Computed values

Within r2SCAN, monoclinic Au5Ag2Pd5 (C2/m) is found to have a ρ × λ (worst axis) of 13.6 ×10⁻¹⁶ Ω m². tetragonal PuPa2CdO8 (I-4m2) was studied in r2SCAN, where its formation energy from the elements equals -3.39 eV/atom. Within HSE06, tetragonal CdHg2MgTe4 (I-42m) is found to have a theoretical minimum direct energy gap of 1.11 eV, a theoretical SOC-corrected band gap of 0.82 eV and a theoretical direct gap Eg,dir with spin-orbit coupling included of 0.82 eV. Within r2SCAN, orthorhombic Zn4Cu4La3 (Immm) (remark: metallic, and in good metals electrons carry most of the heat) is found to have a B/G ratio of 5.83, a longitudinal speed of sound of 3.55 km/s, a shear sound velocity of 1.33 km/s, a mean acoustic wave velocity of 1.51 km/s, a Debye temperature θD of 165 K and a minimum lattice contribution to the thermal conductivity of 0.47 W m⁻¹ K⁻¹. monoclinic C6H4LiNO3 (C2/c) was studied in HSE06, where its theoretical minimum direct energy gap equals 3.94 eV and its theoretical SOC-corrected band gap equals 3.86 eV. Within r2SCAN, tetragonal Pt5Pd4Ge4 (I4/m) is found to have a width of the energy range where the principal components of Re ε differ in sign of 0.00 eV and a mean imaginary dielectric constant ε₂ due to interband transitions at wavelengths of 800 to 2500 nm of 42. Within r²SCAN+rVV10, monoclinic Cs2H2Po (C2/c) is found to have a formation energy from the elements of -0.69 eV/atom. Within r²SCAN+U, trirutile NiSb2O6 is found to have a bulk modulus of 202 GPa.